Computed values

compound  case  functional  remark  ΔE(s = 0 → 0.05 Å) [meV per 4-atom cell]  ΔE(s = 0 → 0.1 Å) [meV per 4-atom cell]  ΔE(s = 0 → 0.15 Å) [meV per 4-atom cell]  ΔE(s = 0 → 0.2 Å) [meV per 4-atom cell]  ΔE(s = 0 → 0.26 Å) [meV per 4-atom cell]  ΔE(s = 0 → 0.29 Å) [meV per 4-atom cell]
SnS-type Pb$_2$SSe monolayer, PbS side up and PbSe side down  uniform polarization reversal, lattice kept fixed, s = all-atom arc length along the path  r²SCAN+rVV10  not checked against measurements  0.5  1.1  1.5  1.5  1.5  1.4